DFT results

t-HfO2 (001) slab in vacuum (P42/nmc, 2 cation layers), Miller indices based on a 3.6 × 3.6 × 5.2 Å unit cell, in-plane lattice constants relaxed with symmetry imposed, areas taken before relaxation, unpassivated
functional: LDA on r2SCAN+rVV10 geometries
remark: not checked against measurements
energy of the crystal that it was cut from relative to the bulk monoclinic (P21/c) phase: 114.6 meV per cation